PBEsol gives triclinic BaAg2GeSSe3 (P1) (uniaxially strained by +2% along [100], zero transverse strain) a lowest optical phonon at the zone centre (negative if imaginary) of 30.80 cm⁻¹.

HLE17 gives Sr2BaBN3 (P4/mmm) a theoretical band gap of 0.95 eV.

TASK predicts that HfOHI (R-3m) has a hole mass (harmonic mean over directions) of 0.500 m_e.

PBEsol gives monoclinic KRb3Ag2Sb2 (Pm) (remark: doubtful) a hole mass (harmonic mean over directions) of 2.068 m_e.